First-principles data

When AlLa₂Li₃Pb₄ in P-4m2 is calculated with SCAN (remark: doubtful: it includes the strain energy of another functional's geometry), the formation energy is -0.59 eV per atom.
We ran LAK on Na4MgSi2Se6 in C2 and found that its mean electron effective mass is 0.84 electron masses.
We ran r2SCAN+D3(BJ) on C₁₄H₄S₁₂ in P-1 (-3% equibiaxial strain in (001)) (remark: doubtful) and found that its hole mass (harmonic mean over directions) is 1.498 m_e.
We ran r²SCAN on AgFeSc₂ in P4/mmm (remark: doubtful: it includes the strain energy of another functional's geometry) and found that its formation energy is -0.13 eV per atom.
We ran r2SCANh on Nb₆O₁₆Pb in Amm2 and found that its computed band gap is 2.87 eV.
We ran rMS-RPBEl on Ag₂AlPd₄Zn in P4/mmm and found that its formation energy is -0.50 eV per atom.
We ran rMGGAC on Al₃PtRu₂ in P4/mmm and found that its density of states within about 0.2 eV of the Fermi level is 0.382 states/eV per atom.
We ran PBEsol on Co₂GeRu₂Si in P4mm and found that its lowest optical phonon at the zone centre (negative if imaginary) is 123.9 cm⁻¹.